Calculated properties

Formula	Symmetry	Case	Method	Result
TiAu4Zn3	P4/mmm	-	SG4	V/N 15.6 Å3/atom
Zr₂I₄BrCl	Pm	at 3 GPa	vdW-DF-C09	mean density of states in a window of roughly ±0.2 eV centred on EF 0.395 states/eV per atom
Pd₃Al	P6₃/mmc	-	PBEsol	bulk elastic modulus 190 GPa
K₂Al₂O₂TeS	Pmm2	-	PBEsol	ΔEf -1.49 eV/atom
Ta₃CdN	Cmcm	-	PBEsol	bulk elastic modulus 205 GPa
Sr₂Ca₂Bi₂Se	I4/mmm	at 1 GPa	WC	computed lowest direct band-gap energy E_dir 0.497 eV
NiO2	I41/amd	-	r²SCAN+rVV10	V/N 9.7 Å3/atom
Ir₃Si₂	P3̄m1	+2% biaxial strain in the (0001) plane, other dimensions held	PBEsol	mean density of states in a window of roughly ±0.2 eV centred on EF 0.214 states/eV per atom; elastic strain energy 20.77 meV/atom; avg. in-plane stress (+ = tension) 11.44 GPa
GeBr₄	C2/c	at 8 GPa	QSGW	computed band gap 5.17 eV
NpO₂F₂	R3̄m	+3% uniaxial strain along [11-20], other dimensions held	HISS	computed band gap 5.42 eV
kotulskite (PdTe)	-	+1.5% shear strain between [1-100] and [0001]	r²SCAN+SOC	mean density of states in a window of roughly ±0.2 eV centred on EF 0.493 states/eV per atom; average Fermi velocity 5.509 10⁵ m/s; elastic strain energy 0.220 meV/atom; shear stress 0.260 GPa
RhAgNiAl₅	P3m1	at 2 GPa	optB88-vdW	mean density of states in a window of roughly ±0.2 eV centred on EF 0.232 states/eV per atom
InSH	P6̄m2	-	PBEsol	ΔEf 0.08 eV/atom
YMnFeSi₂	C2	-	PET-OMat-S (machine-learned potential)	bulk elastic modulus 129 GPa
MgY₂Ag	P4mm	-	OFR2	ΔEf -0.11 eV/atom
InAlAs₂	P3m1	-2% biaxial strain in the (11-20) plane	r2SCAN	frequency of the lowest Γ-point optical mode (negative values denote imaginary frequencies) 53.14 cm-1